Simulation summary

Calculations on HfCl4 adsorbed on GaAs(100)-(2×2), ending in As-S pairs (adsorbed as the whole molecule, 0.78 per square nanometre) with r²SCAN+rVV10 yield a closest bonding distance of adsorbate Hf to surface S of 2.92 Å and a maximum change in Hf–Cl bond length upon adsorption of 0.051 Å.